monoclinic Sc₂InHf₂N₅ [C2/m, #12], neutral V_N (next to 3 Hf and 3 In), 30-atom simulation cell; DFT (PBEsol); electronic DOS in a window of about ±0.4 eV centered on the Fermi energy: 0.194 states/eV per atom
rhombohedral HfNb₃WC₅ [R3m, #160], Hf-site vanadium, 1 out of 4; DFT (PBEsol) (remark: doubtful: the cells may differ in a second way, such as a distortion that only some of them made, so their differences needn't come from the stated change); electronic DOS in a window of about ±0.4 eV centered on the Fermi energy: 0.360 states/eV per atom
triclinic Mg₉LaRh₃ [P1̄, #2], neutral V_Mg (next to 1 La, 6 Mg and 3 Rh), 26-atom simulation cell; MS-B86bl; electronic DOS in a window of about ±0.4 eV centered on the Fermi energy: 0.531 states/eV per atom
hexagonal ScHfPd₆ [P6₃/mmc, #194], neutral V_Hf, 32-atom simulation cell; DFT (PBEsol); electronic DOS in a window of about ±0.4 eV centered on the Fermi energy: 0.688 states/eV per atom
monoclinic Ta₃W₃B₄ [Cm, #8]; HSE06 hybrid DFT; electronic DOS in a window of about ±0.4 eV centered on the Fermi energy: 0.259 states/eV per atom
Sr15CaSb4As4 [Imm2]; MS-PBEl; electronic DOS in a window of about ±0.4 eV centered on the Fermi energy: 0.462 states/eV per atom
TiAl3-type VPt₃, Pd_Pt (site 1 of 2), 1 out of 24; r2SCAN+rVV10; electronic DOS in a window of about ±0.4 eV centered on the Fermi energy: 0.830 states/eV per atom; spin polarization P close to the Fermi level: 36.10 %; total magnetization of the cell: 7.923 μB; max. atomic spin moment ms: 1.312 μB
tetragonal Nb₅Ir₄Rh [P4/mmm, #123]; r2SCAN meta-GGA; electronic DOS in a window of about ±0.4 eV centered on the Fermi energy: 0.783 states/eV per atom
hexagonal Nb₅BGe₃ [P6₃/mcm, #193]; rev-vdW-DF2; electronic DOS in a window of about ±0.4 eV centered on the Fermi energy: 0.493 states/eV per atom
tetragonal WPt₆Ni [P4/mmm, #123], neutral V_W, 32-atom simulation cell; HSE06 hybrid DFT; electronic DOS in a window of about ±0.4 eV centered on the Fermi energy: 0.570 states/eV per atom; spin polarization P close to the Fermi level: -19.81 %; total magnetization of the cell: 9.346 μB; max. atomic spin moment ms: 1.086 μB
orthorhombic Sr₄PdZn₃ [Pmm2, #25]; vdW-DF-C09; electronic DOS in a window of about ±0.4 eV centered on the Fermi energy: 0.653 states/eV per atom
cubic Sc₄Ge₃ [I4̄3d, #220], Sn_Ge, doped with 16.7% tin; r2SCAN meta-GGA; electronic DOS in a window of about ±0.4 eV centered on the Fermi energy: 0.477 states/eV per atom
trigonal TaMo₄CN₄ [P3m1, #156]; r2SCAN+rVV10; electronic DOS in a window of about ±0.4 eV centered on the Fermi energy: 0.392 states/eV per atom
B20 NiSi [P2₁3, #198]; r2SCAN meta-GGA; electronic DOS in a window of about ±0.4 eV centered on the Fermi energy: 0.328 states/eV per atom
hexagonal Hf₁₀In₃Sb₃ [P6̄2m, #189]; DFT-LDA; electronic DOS in a window of about ±0.4 eV centered on the Fermi energy: 0.665 states/eV per atom
tetragonal SrTaIr [P4/nmm, #129]; DFT-LDA; electronic DOS in a window of about ±0.4 eV centered on the Fermi energy: 0.761 states/eV per atom
rhombohedral Ba₃MgY₃Se₈ [R3̄m, #166], neutral Seᵢ, 30-atom simulation cell; mTASK; electronic DOS in a window of about ±0.4 eV centered on the Fermi energy: 0.235 states/eV per atom
monoclinic NbW₂S₃Te₂Se [Cm, #8]; HSE06+D3(BJ); electronic DOS in a window of about ±0.4 eV centered on the Fermi energy: 0.246 states/eV per atom
trigonal LaYGa₂Al₂ [P3̄m1, #164]; AM05; electronic DOS in a window of about ±0.4 eV centered on the Fermi energy: 0.578 states/eV per atom
tetragonal Hf₃CN₂ [P4/mmm, #123], Zr_Hf (next to 2 C and 4 N), 1 out of 24; r2SCAN meta-GGA; electronic DOS in a window of about ±0.4 eV centered on the Fermi energy: 0.241 states/eV per atom
cubic Cr₂₃C₆ [Fm3̄m, #225], N_C, 1 out of 6; DFT-LDA; electronic DOS in a window of about ±0.4 eV centered on the Fermi energy: 0.882 states/eV per atom
cubic PtZn₃ [Pm3̄m, #221], neutral V_Zn, 32-atom simulation cell; HSE06 hybrid DFT; electronic DOS in a window of about ±0.4 eV centered on the Fermi energy: 0.258 states/eV per atom
NbWS₂Te₂, Se_S (next to 2 Nb and 1 W) in a sheet, 1 out of 12; DFT (PBEsol) (remark: doubtful: the cells may differ in a second way, such as a distortion that only some of them made, so their differences needn't come from the stated change); electronic DOS in a window of about ±0.4 eV centered on the Fermi energy: 0.559 states/eV per atom
SrAuF4 [I4/mcm]; r2SCAN+SOC; electronic DOS in a window of about ±0.4 eV centered on the Fermi energy: 0.448 states/eV per atom
Nb₂GaC MAX phase, Cd_Ga, 1 out of 8; r2SCAN meta-GGA; electronic DOS in a window of about ±0.4 eV centered on the Fermi energy: 0.390 states/eV per atom
tetragonal PtIn₆ [P4/mmm, #123]; r2SCAN+SOC; electronic DOS in a window of about ±0.4 eV centered on the Fermi energy: 0.442 states/eV per atom
cubic Hf₂Ir [Fd3̄m, #227]; DFT (PBEsol); electronic DOS in a window of about ±0.4 eV centered on the Fermi energy: 0.883 states/eV per atom; Hill shear modulus: 46.29 GPa; aggregate Young's modulus Y (VRH): 127.1 GPa; C11: 229.0 GPa; C12: 136.3 GPa; C44: 46.25 GPa
tetragonal Ni₅AlAs [P4/mmm, #123], neutral V_Al, 28-atom simulation cell; TASK; electronic DOS in a window of about ±0.4 eV centered on the Fermi energy: 0.849 states/eV per atom
NbPt2 [Immm], Pb substituting for Nb, 1 in 9; HSE06 hybrid DFT; electronic DOS in a window of about ±0.4 eV centered on the Fermi energy: 0.465 states/eV per atom
orthorhombic RhCo₃Ni₂Al₆ [Fmmm, #69], Ag_Ni, 1 out of 4; r2SCAN meta-GGA; electronic DOS in a window of about ±0.4 eV centered on the Fermi energy: 0.284 states/eV per atom; spin polarization P close to the Fermi level: 20.95 %; total magnetization of the cell: 6.46 μB; max. atomic spin moment ms: 1.211 μB
tetragonal VMnIr₂ [P4/mmm, #123]; DFT (PBEsol) (remark: doubtful); electronic DOS in a window of about ±0.4 eV centered on the Fermi energy: 0.838 states/eV per atom; spin polarization P close to the Fermi level: -25.48 %; max. atomic spin moment ms: 2.080 μB
rhombohedral TiNb₃Co₇Cu [R3m, #160], Li_Cu, 1 out of 4; DFT (PBEsol); electronic DOS in a window of about ±0.4 eV centered on the Fermi energy: 1.410 states/eV per atom